DFT results

zircon-type hafnium orthosilicate, (B$_{\mathrm{Si}}$ + Y$_{\mathrm{Hf}}$) complex, in its lowest form at each charge; DD-r²SCAN (remark: not checked against measurements); algebraically smallest eigenvalue of P$_{ij}$, the elastic dipole tensor, in the 0 charge state (positive if the crystal expands): 4.7 eV; P$_{2}$ (q = 0), elastic dipole tensor eigenvalue with P$_{1}$ ≤ P$_{2}$ ≤ P$_{3}$ (positive for expansion): 8.9 eV; highest principal component of the elastic dipole tensor, P$_{max}$ (charge state 0, positive for expansion of the host): 12.3 eV
sapphire (aluminium oxide), (F$_{\mathrm{O}}$ + Y$_{\mathrm{Al}}$) complex, in its lowest form at each charge; r2SCAN meta-GGA (remark: not checked against measurements); lowest principal value of the elastic dipole tensor for q = -1, E$_{F}$ = E$_{VBM}$ (positive = expansive): 12.4 eV; intermediate principal value of the elastic dipole tensor (positive = expansive) for charge state -1, Fermi level at the VBM: 34.4 eV; P$_{max}$(q = -1, E$_{F}$ = E$_{VBM}$), largest eigenvalue of the elastic dipole tensor (positive = expansion): 44.3 eV
ferroelectric orthorhombic hafnium dioxide, (La$_{\mathrm{Hf}}$ + Y$_{\mathrm{Hf}}$) complex, in its lowest form at each charge; r2SCAN meta-GGA (remark: the pair may not be bound; not checked against measurements); lowest principal value of the elastic dipole tensor for q = -2, E$_{F}$ = E$_{VBM}$ (positive = expansive): 24.9 eV; intermediate principal value of the elastic dipole tensor (positive = expansive) for charge state -2, Fermi level at the VBM: 30.2 eV; P$_{max}$(q = -2, E$_{F}$ = E$_{VBM}$), largest eigenvalue of the elastic dipole tensor (positive = expansion): 40.7 eV
hexagonal gallium(III) nitride, (Cd$_{\mathrm{Ga}}$ + Cd$_{\mathrm{Ga}}$) complex, in its lowest form at each charge; r2SCAN meta-GGA (remark: not checked against measurements); lowest principal value of the elastic dipole tensor for q = -1, E$_{F}$ = E$_{VBM}$ (positive = expansive): 16.7 eV; intermediate principal value of the elastic dipole tensor (positive = expansive) for charge state -1, Fermi level at the VBM: 21.3 eV; P$_{max}$(q = -1, E$_{F}$ = E$_{VBM}$), largest eigenvalue of the elastic dipole tensor (positive = expansion): 23.2 eV